titanium(III) nitride, geometry optimized at the r²SCAN level by PBEsol + Boltzmann transport with a constant relaxation time (remark: the same calculation in r2SCAN missed its lab check on Hall coefficients for a constant mean free path) → weak-field ordinary Hall coefficient at 295 K -0.941 ×10⁻¹⁰ m³/C
MoP4 (space group C2/c), r2SCAN structure, axes a < c < b by HSE06 + Boltzmann transport with a constant mean free path (remark: the same calculation in r2SCAN missed its lab check; its Fermi surface is small, so slight doping could change this greatly; this method found a gap on its coarse mesh, which may be false; a component's sign depends on the scattering that is assumed) → low-field ordinary Hall constant at 295 K, averaged over field directions (positive if hole-like) -751 ×10⁻¹⁰ m³/C
IrBi2 (space group P21/c, No. 14), structure optimized with r2SCAN, axes chosen so that c > a > b by r2SCAN+SOC + Boltzmann transport with a constant mean free path (remark: the same calculation in r2SCAN missed its lab check; without dispersion, so weakly bound layers or chains may lie too far apart; its Fermi surface is small, so slight doping could change this greatly; so anisotropic that a polycrystal's value can lie far from the mean) → low-field ordinary Hall constant at 295 K, averaged over field directions (positive if hole-like) 86.6 ×10⁻¹⁰ m³/C
BaOs2P2 (space group I4/mmm, No. 139), geometry optimized at the r²SCAN level by HSE06 + Boltzmann transport with a constant relaxation time (remark: the same calculation in r2SCAN missed its lab check on Hall coefficients for a constant mean free path; so anisotropic that a polycrystal's value can lie far from the mean) → initial slope dρ_H/dB of the ordinary Hall resistivity for B ∥ a at 295 K (negative if electron-like) 3.61 ×10⁻¹⁰ m³/C, ordinary part of the weak-field Hall coefficient at 295 K for H//c (RH < 0 if electron-like) -9.31 ×10⁻¹⁰ m³/C, low-field ordinary Hall constant at 295 K, averaged over field directions (positive if hole-like) -0.695 ×10⁻¹⁰ m³/C
YPdGe (space group Imm2, No. 44), r2SCAN-relaxed structure, a < c < b by HSE06 + Boltzmann transport with a constant mean free path (remark: the same calculation in r2SCAN missed its lab check; so anisotropic that a polycrystal's value can lie far from the mean) → initial slope dρ_H/dB of the ordinary Hall resistivity for B ∥ a at 295 K (negative if electron-like) -0.191 ×10⁻¹⁰ m³/C, low-field ordinary Hall constant at 295 K for a field applied along the b direction (positive if hole-like) 6.98 ×10⁻¹⁰ m³/C, ordinary part of the weak-field Hall coefficient at 295 K for H//c (RH < 0 if electron-like) 5.56 ×10⁻¹⁰ m³/C, low-field ordinary Hall constant at 295 K, averaged over field directions (positive if hole-like) 4.12 ×10⁻¹⁰ m³/C
BaPd2P2 (space group P4/mmm), r2SCAN structure by PBEsol + Boltzmann transport with a constant mean free path (remark: the same calculation in r2SCAN missed its lab check; so anisotropic that a polycrystal's value can lie far from the mean) → initial slope dρ_H/dB of the ordinary Hall resistivity for B ∥ a at 295 K (negative if electron-like) 3.15 ×10⁻¹⁰ m³/C, ordinary part of the weak-field Hall coefficient at 295 K for H//c (RH < 0 if electron-like) -1.76 ×10⁻¹⁰ m³/C, low-field ordinary Hall constant at 295 K, averaged over field directions (positive if hole-like) 1.51 ×10⁻¹⁰ m³/C
La2Ir7 (space group R-3m), r2SCAN structure by HSE06 + Boltzmann transport with a constant mean free path (remark: the same calculation in r2SCAN missed its lab check) → initial slope dρ_H/dB of the ordinary Hall resistivity for B ∥ a at 295 K (negative if electron-like) 2.22 ×10⁻¹⁰ m³/C, ordinary part of the weak-field Hall coefficient at 295 K for H//c (RH < 0 if electron-like) 1.47 ×10⁻¹⁰ m³/C, low-field ordinary Hall constant at 295 K, averaged over field directions (positive if hole-like) 1.97 ×10⁻¹⁰ m³/C
ZrCuSi (space group Pnma, No. 62), structure optimized with r2SCAN, axes chosen so that c > a > b by r2SCAN+SOC + Boltzmann transport with a constant mean free path (remark: the same calculation in r2SCAN missed its lab check) → initial slope dρ_H/dB of the ordinary Hall resistivity for B ∥ a at 295 K (negative if electron-like) 3.82 ×10⁻¹⁰ m³/C, low-field ordinary Hall constant at 295 K for a field applied along the b direction (positive if hole-like) 3.91 ×10⁻¹⁰ m³/C, ordinary part of the weak-field Hall coefficient at 295 K for H//c (RH < 0 if electron-like) 1.04 ×10⁻¹⁰ m³/C, low-field ordinary Hall constant at 295 K, averaged over field directions (positive if hole-like) 2.92 ×10⁻¹⁰ m³/C
YNi2B2 (space group C2/c, No. 15), r²SCAN geometry, b < c < a setting by HSE06 + Boltzmann transport with a constant relaxation time (remark: the same calculation in r2SCAN missed its lab check on Hall coefficients for a constant mean free path; so anisotropic that a polycrystal's value can lie far from the mean) → low-field ordinary Hall constant at 295 K, averaged over field directions (positive if hole-like) 1.37 ×10⁻¹⁰ m³/C
Sc4Rh7Ge6 (space group Im-3m, No. 229), geometry optimized at the r²SCAN level by r2SCAN+SOC + Boltzmann transport with a constant mean free path (remark: the same calculation in r2SCAN missed its lab check) → weak-field ordinary Hall coefficient at 295 K 4.07 ×10⁻¹⁰ m³/C
YPdGa (space group Pnma, No. 62), structure optimized with r2SCAN, axes chosen so that c > a > b by r2SCAN+SOC + Boltzmann transport with a constant relaxation time (remark: the same calculation in r2SCAN missed its lab check on Hall coefficients for a constant mean free path) → initial slope dρ_H/dB of the ordinary Hall resistivity for B ∥ a at 295 K (negative if electron-like) -1.22 ×10⁻¹⁰ m³/C, low-field ordinary Hall constant at 295 K for a field applied along the b direction (positive if hole-like) -3.51 ×10⁻¹⁰ m³/C, ordinary part of the weak-field Hall coefficient at 295 K for H//c (RH < 0 if electron-like) -0.423 ×10⁻¹⁰ m³/C, low-field ordinary Hall constant at 295 K, averaged over field directions (positive if hole-like) -1.72 ×10⁻¹⁰ m³/C
chalcopyrite TlCuSe2, geometry optimized at the r²SCAN level by PBEsol + Boltzmann transport with a constant mean free path (remark: the same calculation in r2SCAN missed its lab check; its Fermi surface is small, so slight doping could change this greatly; it has a gap, or nearly one, in some functional, so may be no metal) → initial slope dρ_H/dB of the ordinary Hall resistivity for B ∥ a at 295 K (negative if electron-like) -169 ×10⁻¹⁰ m³/C, ordinary part of the weak-field Hall coefficient at 295 K for H//c (RH < 0 if electron-like) -341 ×10⁻¹⁰ m³/C, low-field ordinary Hall constant at 295 K, averaged over field directions (positive if hole-like) -226 ×10⁻¹⁰ m³/C
BaCd (space group Pm-3m, No. 221), geometry optimized at the r²SCAN level by r2SCAN+SOC + Boltzmann transport with a constant relaxation time (remark: the same calculation in r2SCAN missed its lab check on Hall coefficients for a constant mean free path) → weak-field ordinary Hall coefficient at 295 K -0.110 ×10⁻¹⁰ m³/C
LiCu2Ge (space group Fm-3m) by RPBE + Boltzmann transport with electron-phonon scattering (remark: the same calculation in r2SCAN missed its lab check on Hall coefficients for a constant mean free path) → weak-field ordinary Hall coefficient at 295 K 1.32 ×10⁻¹⁰ m³/C, 295 K carrier Hall mobility (phonon scattering only) 16 cm²/(V s)
Sc3Ni4Si4 (space group Immm), r2SCAN structure, axes a < b < c by r2SCAN + Boltzmann transport with a constant mean free path (remark: this method missed its lab check; a component's sign depends on the scattering that is assumed; the bands' parts of the mean Hall coefficient nearly cancel, so unequal scattering could change even its sign) → initial slope dρ_H/dB of the ordinary Hall resistivity for B ∥ a at 295 K (negative if electron-like) 5.49 ×10⁻¹⁰ m³/C, low-field ordinary Hall constant at 295 K for a field applied along the b direction (positive if hole-like) 4.04 ×10⁻¹⁰ m³/C, ordinary part of the weak-field Hall coefficient at 295 K for H//c (RH < 0 if electron-like) -2.00 ×10⁻¹⁰ m³/C, low-field ordinary Hall constant at 295 K, averaged over field directions (positive if hole-like) 2.51 ×10⁻¹⁰ m³/C
In (space group I4/mmm), r2SCAN structure by PBEsol + Boltzmann transport with a constant relaxation time (remark: the same calculation in r2SCAN missed its lab check on Hall coefficients for a constant mean free path; the mean Hall coefficient's sign depends on the scattering that is assumed) → initial slope dρ_H/dB of the ordinary Hall resistivity for B ∥ a at 295 K (negative if electron-like) -0.414 ×10⁻¹⁰ m³/C, ordinary part of the weak-field Hall coefficient at 295 K for H//c (RH < 0 if electron-like) 0.258 ×10⁻¹⁰ m³/C, low-field ordinary Hall constant at 295 K, averaged over field directions (positive if hole-like) -0.190 ×10⁻¹⁰ m³/C
stage-1 LiC6, geometry optimized at the r²SCAN level by PBEsol + Boltzmann transport with a constant mean free path (remark: the same calculation in r2SCAN missed its lab check; so anisotropic that a polycrystal's value can lie far from the mean) → initial slope dρ_H/dB of the ordinary Hall resistivity for B ∥ a at 295 K (negative if electron-like) -3.84 ×10⁻¹⁰ m³/C, ordinary part of the weak-field Hall coefficient at 295 K for H//c (RH < 0 if electron-like) 0.044 ×10⁻¹⁰ m³/C, low-field ordinary Hall constant at 295 K, averaged over field directions (positive if hole-like) -2.54 ×10⁻¹⁰ m³/C
MgCu2-type SrAl2 (space group Fd-3m), r2SCAN structure by LAK + Boltzmann transport with a constant relaxation time (remark: the same calculation in r2SCAN missed its lab check on Hall coefficients for a constant mean free path) → weak-field ordinary Hall coefficient at 295 K 2.41 ×10⁻¹⁰ m³/C
oP10-chromium tetraboride, DFT-r2SCAN optimised structure, c0 < a0 < b0 by LAK + Boltzmann transport with a constant relaxation time (remark: the same calculation in r2SCAN missed its lab check on Hall coefficients for a constant mean free path; so anisotropic that a polycrystal's value can lie far from the mean) → initial slope dρ_H/dB of the ordinary Hall resistivity for B ∥ a at 295 K (negative if electron-like) -7.28 ×10⁻¹⁰ m³/C, low-field ordinary Hall constant at 295 K for a field applied along the b direction (positive if hole-like) -32.5 ×10⁻¹⁰ m³/C, ordinary part of the weak-field Hall coefficient at 295 K for H//c (RH < 0 if electron-like) 10.3 ×10⁻¹⁰ m³/C, low-field ordinary Hall constant at 295 K, averaged over field directions (positive if hole-like) -9.80 ×10⁻¹⁰ m³/C
Y2Rh3Ge (space group R-3m, No. 166), geometry optimized at the r²SCAN level by PBEsol + Boltzmann transport with a constant mean free path (remark: the same calculation in r2SCAN missed its lab check; so anisotropic that a polycrystal's value can lie far from the mean) → initial slope dρ_H/dB of the ordinary Hall resistivity for B ∥ a at 295 K (negative if electron-like) -1.46 ×10⁻¹⁰ m³/C, ordinary part of the weak-field Hall coefficient at 295 K for H//c (RH < 0 if electron-like) 2.95 ×10⁻¹⁰ m³/C, low-field ordinary Hall constant at 295 K, averaged over field directions (positive if hole-like) 0.009 ×10⁻¹⁰ m³/C
elemental gallium (space group Cmcm, No. 63), r2SCAN-relaxed structure, a < c < b by PBEsol + Boltzmann transport with a constant mean free path (remark: the same calculation in r2SCAN missed its lab check; the lattice has imaginary phonons at 295 K in one or more functionals; the mean Hall coefficient's sign depends on the scattering that is assumed) → initial slope dρ_H/dB of the ordinary Hall resistivity for B ∥ a at 295 K (negative if electron-like) -0.020 ×10⁻¹⁰ m³/C, low-field ordinary Hall constant at 295 K for a field applied along the b direction (positive if hole-like) 0.026 ×10⁻¹⁰ m³/C, ordinary part of the weak-field Hall coefficient at 295 K for H//c (RH < 0 if electron-like) -0.348 ×10⁻¹⁰ m³/C, low-field ordinary Hall constant at 295 K, averaged over field directions (positive if hole-like) -0.114 ×10⁻¹⁰ m³/C
TaRu (space group P4/mmm, No. 123), geometry optimized at the r²SCAN level by LAK + Boltzmann transport with a constant mean free path (remark: the same calculation in r2SCAN missed its lab check; the lattice has imaginary phonons at 295 K in one or more functionals; the mean Hall coefficient's sign depends on the scattering that is assumed) → initial slope dρ_H/dB of the ordinary Hall resistivity for B ∥ a at 295 K (negative if electron-like) -0.360 ×10⁻¹⁰ m³/C, ordinary part of the weak-field Hall coefficient at 295 K for H//c (RH < 0 if electron-like) -1.31 ×10⁻¹⁰ m³/C, low-field ordinary Hall constant at 295 K, averaged over field directions (positive if hole-like) -0.678 ×10⁻¹⁰ m³/C
ZrOsSi (space group Pnma, No. 62), structure optimized with r2SCAN, axes chosen so that c > a > b by r2SCAN + Boltzmann transport with a constant mean free path (remark: this method missed its lab check; it has a gap, or nearly one, in some functional, so may be no metal; a component's sign depends on the scattering that is assumed; the bands' parts of the mean Hall coefficient nearly cancel, so unequal scattering could change even its sign) → initial slope dρ_H/dB of the ordinary Hall resistivity for B ∥ a at 295 K (negative if electron-like) 73.0 ×10⁻¹⁰ m³/C, low-field ordinary Hall constant at 295 K for a field applied along the b direction (positive if hole-like) 60.5 ×10⁻¹⁰ m³/C, ordinary part of the weak-field Hall coefficient at 295 K for H//c (RH < 0 if electron-like) -37.7 ×10⁻¹⁰ m³/C, low-field ordinary Hall constant at 295 K, averaged over field directions (positive if hole-like) 31.9 ×10⁻¹⁰ m³/C
La3GaBr3 (space group Pm-3m, No. 221), geometry optimized at the r²SCAN level by HSE06 + Boltzmann transport with a constant relaxation time (remark: the same calculation in r2SCAN missed its lab check on Hall coefficients for a constant mean free path; without dispersion, so weakly bound layers or chains may lie too far apart) → weak-field ordinary Hall coefficient at 295 K -2.41 ×10⁻¹⁰ m³/C